DFT results

When a neutral B interstitial defect in monoclinic Zn₄Ba₃Ge₂ in C2/m, monoclinic (27-atom cell, from the pure elements) is calculated with DFT (r2SCAN), the formation enthalpy is 1.86 eV.

When a neutral vacant Co site in tetragonal PdCo₄Se₈ in I-4m2, tetragonal (26-atom cell, from the pure elements) is calculated with DFT (r2SCAN), the formation enthalpy is 2.19 eV.

When Hf2TaGe6 in C222 is calculated with r2SCAN+SOC (remark: doubtful: it includes the strain energy of another functional's geometry), the heat of formation is -0.35 eV/atom.

We ran AM05 on cubic Cu₄TiMg in F-43m, cubic and found that its DOS near EF (about ±0.4 eV) is 0.695 states/eV per atom.

We ran HSE12s on Si-site Ge (site 1 of 2) in tetragonal ordered Mg₀.₅Cd₀.₅SiP₂ in I-4, tetragonal (1 in 8) and found that its calculated maximum gap around the Fermi energy is 2.045 eV and its calculated HOMO-LUMO energy gap ΔEHL is 2.045 eV.

When the orthorhombic Y₂Ge₅ (100) surface in Pmmn, orthorhombic (7.8 Å film) is calculated with DFT (r2SCAN), the mean NN distance is 2.627 angstrom, the distance between the top and bottom atomic planes of the slab is 7.409 angstrom and the minimum interatomic distance is 2.467 angstrom.

We ran PBEsol+DMFT on a neutral Fe vacancy in LaFe4Al8 in I4/mmm (26-atom cell) and found that its largest screened d-shell local moment in the paramagnetic phase is 1.364 μB and its largest instantaneous d-electron local moment is 2.078 μB.

When a neutral O interstitial in Ag2IrF6 in P-31m (27-atom cell, from the pure elements) is calculated with TM (remark: doubtful: it includes the strain energy of another functional's geometry), the formation enthalpy is -0.31 eV.

We ran DFT (r2SCAN) on orthorhombic BiSn₃Cu₄ in Pmm2, orthorhombic and found that its bulk modulus B0 is 86 GPa.

When tetragonal NiPd₄Mg₅ in P4/mmm, tetragonal is calculated with MACE-MPA-0 (machine-learned potential) (remark: doubtful: it relaxed to a cell whose proportions differ from the given one's by over 8%), the lowest zone-center optical phonon frequency (negative if imaginary) is 58.62 cm⁻¹.

We ran r2SCAN+SOC on a neutral Sb interstitial in rhombohedral Ga₅InSb₆ in R3, rhombohedral (24-atom cell, from the pure elements) (remark: doubtful: it includes the strain energy of another functional's geometry) and found that its formation enthalpy is 3.33 eV.

We ran LAK on cubic ordered Ta₀.₂₅Nb₀.₇₅Co₂Al in Pm-3m, cubic and found that its magnetic moment is 0.50 μ_B/atom.

We ran LDA (VWN) on a two-dimensional (2D) nanosheet of rhombohedral PtSn₂Se₆ in R-3, rhombohedral (2 layers) and found that its calculated band-gap energy is 1.19 eV.

When a neutral vacant Sc site (next to 7 Ag, 1 Bi and 6 Sc) in orthorhombic BiAg₅Sc₆ in Immm, orthorhombic (24-atom cell) is calculated with DFT (r2SCAN), the DOS near EF (about ±0.4 eV) is 0.791 states/eV per atom.

We ran rMS-RPBEl on the orthorhombic CuPt₂ (001) surface in Cmcm, orthorhombic (3.9 Å film) and found that its vacuum work function is 5.31 eV.

We ran DFT (r2SCAN) on the orthorhombic Zn₃Sr (100) surface in Pmmn, orthorhombic (6.4 Å film) and found that its mean NN distance is 2.676 angstrom, its distance between the top and bottom atomic planes of the slab is 5.388 angstrom and its minimum interatomic distance is 2.519 angstrom.